Simulation summary

α-lithium nitride, (0001) biaxial strain, ε = +1.2% by TASK → calculated smallest direct gap 2.064 eV
SeOH₂ (No. 29) by revTPSS → calculated smallest direct gap 2.573 eV
ZrSnTe₄ (No. 36), uniaxial [010] strain of +2.25%, laterally clamped by B1WC → calculated smallest direct gap 1.022 eV
PbCa₃O₄ (No. 221) by DFT-HSE06 → calculated smallest direct gap 1.577 eV, shear modulus (Hill average) 64.17 GPa, Young's modulus (Hill average) 159.5 GPa, elastic constant C11 194.6 GPa, elastic constant C12 57.59 GPa, elastic constant C44 61.43 GPa
BaCuBiS₃ (No. 11), uniaxial strain ε = -0.75% along [010] by GW (G₀W₀@r2SCAN) → calculated smallest direct gap 1.558 eV
VS₂H (No. 160) by B1WC → calculated smallest direct gap 3.074 eV
C28H12F4N4O2S2 (P-1), at 3 GPa by HSEsol → calculated smallest direct gap 0.801 eV
Na3ScCl6 (R3), on the lattice of Na3LuCl6 by PBEsol+SOC → calculated smallest direct gap 4.160 eV
RbMgCuTe₂ (No. 119), uniaxial strain ε = +3% along [110] by OFR2 → calculated smallest direct gap 1.902 eV
CsRbLi₂SiO₄ (No. 2) by M08-SO → calculated smallest direct gap 8.328 eV
C4H8N2O2Se (P-1), +3% uniaxial strain along [010] by PBEsol+D3(BJ) → calculated smallest direct gap 2.536 eV
In₂Ga₂Te₃S₃ (No. 8) by DFT-r2SCAN → calculated smallest direct gap 0.656 eV
NaScAg₂Cl₆ (No. 146), under an applied pressure of 1.5 GPa by DFT-HSE06 → calculated smallest direct gap 4.600 eV
SnAs₂O₇ (No. 176) by DFT-PBEsol → calculated smallest direct gap 2.553 eV
sodium disulfide (No. 64), +0.75% [100]/[010] shear strain by PBE0 → calculated smallest direct gap 3.816 eV
AgSnTlS₃ (No. 63), (001) biaxial strain, ε = +1.6% by DFT-HSE06 → calculated smallest direct gap 1.082 eV, median energy of the optical transitions 4.167 eV
C₂Cl₆Zn (No. 14), under an applied pressure of 2 GPa by r2SCAN+rVV10 → calculated smallest direct gap 3.737 eV
PbTi₂SnO₆ (No. 225), under an applied pressure of 2 GPa by DFT-HSE06 → calculated smallest direct gap 2.265 eV
HfZrSnSe₆ (No. 149) by PBEsol0 → calculated smallest direct gap 1.489 eV
BaPb₄Se₅ (No. 71) by SOGGA → calculated smallest direct gap 0.959 eV
Li₂Tl₂SiS₆ (No. 9) by DFT-HSE06 → calculated smallest direct gap 2.362 eV, hole mass (harmonic mean over directions) 1.092 m_e
BaTeF₆ (No. 5) by HSE12s → calculated smallest direct gap 6.190 eV, median energy of the optical transitions 12.02 eV
InGeP (No. 156), (0001) biaxial strain, ε = +0.75% by B1WC → calculated smallest direct gap 0.706 eV
strontium pyrotantalate (No. 36), (001) biaxial strain, ε = +2% by DFT (LDA) → calculated smallest direct gap 2.699 eV [experimental value: unstrained Sr2Ta2O7 (Cmcm): band gap 4.6 eV (powder)]